Computed values

Calculations on TaNi4 (#87) with DFT-PBEsol yield a bulk modulus B of 241 GPa. With B3PW91, we obtain for Zr2SiGeO8 (#119) a calculated minimum vertical band gap of 6.988 eV.